First-principles data

Experimentally, unstrained LiIO3 (E2_3, P63) has a = 5.48, c = 5.17 Å. Experimentally, unstrained LiIO3 (P63) has a density of 4.502 g/cm³ (305 K). Within GGA-PBE, LiIO3 (space group P63) (+2% biaxial strain in the (0001) plane) is found to have a unit-cell edge length a of 5.633 angstrom, a cell parameter along the c axis of 5.278 angstrom, a calculated density of 4.163 g/cc, an average nearest-neighbor distance of 1.888 angstrom, a minimum first-shell distance around I of 1.835 angstrom and a longest center-to-vertex distance in the I coordination polyhedron of 1.835 angstrom.
Within r2SCAN meta-GGA, ordered W0.875Mo0.125 (space group C2/m) (+1.2% biaxial strain parallel to (001)) is found to have a unit-cell edge length a of 5.548 angstrom, a cell parameter along the b axis of 9.064 angstrom, a cell parameter along the c axis of 5.445 angstrom, a calculated density of 17.82 g/cc, an average nearest-neighbor distance of 2.722 angstrom and a minimum first-shell distance around W of 2.720 angstrom.
Hf4Co4Ge7 (space group I4/mmm) (-0.5% biaxial strain parallel to (001)) was studied in GGA-PBE, where its unit-cell edge length a equals 13.13 angstrom, its cell parameter along the c axis equals 5.223 angstrom, its calculated density equals 10.75 g/cc, its average nearest-neighbor distance equals 2.526 angstrom, its minimum first-shell distance around Ge equals 2.424 angstrom and its longest center-to-vertex distance in the Ge coordination polyhedron equals 3.143 angstrom.
Ni3PtSi4 (space group Pmc2_1) (-2% uniaxial deformation along [100]) was studied in GGA-PBE, where its unit-cell edge length a equals 3.322 angstrom, its cell parameter along the b axis equals 11.59 angstrom, its cell parameter along the c axis equals 5.369 angstrom, its calculated density equals 7.766 g/cc, its average nearest-neighbor distance equals 2.318 angstrom and its minimum first-shell distance around Ni equals 2.290 angstrom.
Within GGA-PBEsol, TiKRbCl6 (space group F-43m) is found to have a unit-cell edge length a of 9.803 angstrom, a calculated density of 2.716 g/cc, an average nearest-neighbor distance of 2.587 angstrom, a minimum first-shell distance around Ti of 2.335 angstrom and a longest center-to-vertex distance in the Ti coordination polyhedron of 2.335 angstrom.
Within GGA-PBEsol, BAlNSb (space group Pmm2) (at 9 GPa) is found to have a unit-cell edge length a of 2.746 angstrom, a cell parameter along the b axis of 3.699 angstrom, a cell parameter along the c axis of 5.232 angstrom, a calculated density of 5.423 g/cc, an average nearest-neighbor distance of 1.855 angstrom and a minimum first-shell distance around N of 1.562 angstrom.
SnGe5Te6 (space group Pm) was studied in GGA-PBEsol, where its unit-cell edge length a equals 4.286 angstrom, its cell parameter along the b axis equals 12.64 angstrom, its cell parameter along the c axis equals 6.018 angstrom, its calculated density equals 6.358 g/cc, its average nearest-neighbor distance equals 2.839 angstrom and its β angle of the conventional unit cell equals 91.44 °.
ordered GeS0.5Se0.25Te0.25 (space group Pm) (+2% biaxial strain parallel to (001)) was studied in rev-vdW-DF2, where its unit-cell edge length a equals 4.558 angstrom, its cell parameter along the b axis equals 3.942 angstrom, its calculated density equals 4.809 g/cc, its average nearest-neighbor distance equals 2.533 angstrom and its minimum first-shell distance around Ge equals 2.430 angstrom.
Measurements on unstrained C (hexagonal diamond (lonsdaleite, 2H), P63/mmc) find a density of 3.52 g/cm³ (theoretical density from lattice constants). Within rev-vdW-DF2, C (space group R-3m) (+0.8% biaxial strain parallel to (0001)) is found to have a unit-cell edge length a of 2.485 angstrom, a cell parameter along the c axis of 20.59 angstrom, a calculated density of 2.174 g/cc, an average nearest-neighbor distance of 1.435 angstrom, a minimum first-shell distance around C of 1.435 angstrom and a longest center-to-vertex distance in the C coordination polyhedron of 1.435 angstrom.
In experiments on Co7Sc4Ge6 (Im-3m), a = 7.85 Å (U4Re7Si6 type). Co7Sc4Ge6 (space group Im-3m) was studied in GGA-PBE, where its unit-cell edge length a equals 7.850 angstrom.
ordered Hf0.2Zr0.8O2 (space group R-3m) (P = 15 GPa) was studied in r2SCAN meta-GGA, where its unit-cell edge length a equals 3.533 angstrom, its cell parameter along the c axis equals 43.27 angstrom, its calculated density equals 7.493 g/cc, its average nearest-neighbor distance equals 2.160 angstrom, its minimum first-shell distance around Zr equals 2.164 angstrom and its longest center-to-vertex distance in the Zr coordination polyhedron equals 2.169 angstrom.
Within r2SCAN meta-GGA, Zr2W2C3 (space group R3m) is found to have a unit-cell edge length a of 3.166 angstrom, a cell parameter along the c axis of 30.70 angstrom, a calculated density of 10.96 g/cc, an average nearest-neighbor distance of 2.195 angstrom, a minimum first-shell distance around W of 2.109 angstrom and a longest center-to-vertex distance in the W coordination polyhedron of 2.138 angstrom.
Al3Sc2Y2N7 (space group R-3m) was studied in GGA-PBE, where its unit-cell edge length a equals 3.163 angstrom, its cell parameter along the c axis equals 53.88 angstrom, its calculated density equals 4.767 g/cc, its average nearest-neighbor distance equals 2.203 angstrom, its minimum first-shell distance around Sc equals 2.245 angstrom and its longest center-to-vertex distance in the Sc coordination polyhedron equals 2.250 angstrom.
Cr6VSr4O16 (space group Imm2) was studied in PBE+U, where its unit-cell edge length a equals 9.300 angstrom, its cell parameter along the b axis equals 9.693 angstrom and its cell parameter along the c axis equals 10.45 angstrom.
HfNF (space group F-43m) (-2.4% uniaxial strain along [111]) was studied in GGA-PBEsol, where its unit-cell edge length a equals 5.120 angstrom, its calculated density equals 10.48 g/cc, its average nearest-neighbor distance equals 2.177 angstrom, its minimum first-shell distance around Hf equals 2.159 angstrom, its longest center-to-vertex distance in the Hf coordination polyhedron equals 2.236 angstrom and its average Poisson strain equals 0.991 %.
Within GGA-PBEsol, Nb3HfN4 (space group R-3m) (P = 2 GPa) is found to have a unit-cell edge length a of 3.109 angstrom, a cell parameter along the c axis of 30.49 angstrom, a calculated density of 10.02 g/cc, an average nearest-neighbor distance of 2.194 angstrom, a minimum first-shell distance around N of 2.179 angstrom and a longest center-to-vertex distance in the N coordination polyhedron of 2.214 angstrom.